DFT results

When the initial uptake of (cyclopentadienyl)tris(dimethylamido)hafnium after the inhibitor benzotriazole (100 Pa; a layer with a one-molecule gap in each cell wherever it stays) on Cu(111) (clean) vs. a-SiO2 (4.1 OH nm⁻²) (p_precursor = 10 Pa) is calculated with transition-state theory on r²SCAN+rVV10 (no better than guessing on published processes) (remark: this method missed its lab check on sticking probabilities; first steps on ideal surfaces, not a film's selectivity; one patch of a glass that a learned potential made; the slab has a lower form; this approach missed its lab check on selectivity; uptake on Cu(111) is rough; uptake on SiO2 is rough), the log10 of the uptake selectivity for Cu(111) over SiO2 (ratio of rates) at 150 °C is -23.1, the log10 of the uptake selectivity for Cu(111) over SiO2 (ratio of rates) at 250 °C is -18.6 and the log10 of the uptake selectivity for Cu(111) over SiO2 (ratio of rates) at 350 °C is -15.2.